First-principles data

(110)-oriented M-yttrium tantalate surface, 14.2 Å film
functional: r2SCAN
ionization potential: 5.5 eV

(010)-oriented orthorhombic YScInN3 surface (Pmmn), 9.4 Å film
functional: HSE06
ionization potential: 4.3 eV

(110)-oriented orthorhombic indium sulfide surface (Imm2), 11.2 Å film
functional: r2SCAN+rVV10
ionization potential: 6.8 eV

(0001)-oriented hexagonal Fr3As surface (P63/mmc), 5.7 Å film
functional: r2SCAN+D3(BJ)+SOC
ionization potential: 1.8 eV

(11-20)-oriented hexagonal radium oxide surface (P63/mmc), 11.6 Å film
functional: HSE06
ionization potential: 2.7 eV

(001)-oriented orthorhombic silver selenate surface (Fddd), 6.3 Å film
functional: PBEsol
ionization potential: 6.7 eV

(001)-oriented monoclinic calcium diselenite surface (C2/c), 8.0 Å film
functional: BEEF-vdW
ionization potential: 6.7 eV

ScBi2AlO6 (P21/c), (010) surface, 8.4 Å film
functional: HISS
ionization potential: 6.4 eV

(11-20)-oriented rhombohedral Ga4BP4Sb surface (R3m), 7.6 Å film
functional: HSE06
ionization potential: 5.1 eV

arsenic dioxide, P_O center (site 1 of 3) in a sheet, 1 in 16
functional: r2SCAN
remark: doubtful
ionization potential: 7.7 eV

(11-20)-oriented trigonal Hg3S2Se surface (P3m1), 4.2 Å film
functional: rMS-RPBEl
ionization potential: 5.4 eV

(100)-oriented orthorhombic Ac4CoCl5 surface (Immm), 8.0 Å film
functional: vdW-DF2
ionization potential: 3.2 eV

Ga3BN2P2 (P3m1), (11-20) surface, 5.0 Å film
functional: PBEsol
ionization potential: 5.4 eV

CsTiO6I (P312), (11-20) surface, 7.8 Å film
functional: r2SCAN+D3(BJ)
ionization potential: 7.8 eV

(100)-oriented tetragonal LiFeCl4 surface (I-4), 11.1 Å film
functional: LDA
ionization potential: 7.3 eV

hexagonal AlB2N3 (P63/mcm), free-standing 2D crystal, 5 layers
functional: LDA
ionization potential: 5.6 eV